Simulation summary

When the Sc-Co-Al compound ScCo₃Al₂ (space group P3̄m1) is calculated with GGA-PBE, the ρ_calc is 5.99 g/cc, the E_compound − E_competing phases is 23 meV/atom, the crystal binding energy relative to isolated atoms is 4.85 eV per atom and the D(EF) is 0.27 per eV per atom.
When AgSbO₃ (space group Fd3̄m) is calculated with r²SCAN, the electronic part of the relative permittivity at the r²SCAN level is 4.25.
When the sodium zinc tin oxide Na₂ZnSnO₄ (space group Pc) is calculated with GGA-PBE, the ρ_calc is 4.02 g/cc and the crystal binding energy relative to isolated atoms is 3.93 eV per atom.
We ran r²SCAN on the lithium gadolinium gold phosphide LiGdAu₂P₂ (space group P3̄m1) and found that its ρ_calc is 9.30 g/cc, its crystal binding energy relative to isolated atoms is 4.02 eV per atom and its D(EF) is 0.07 per eV per atom.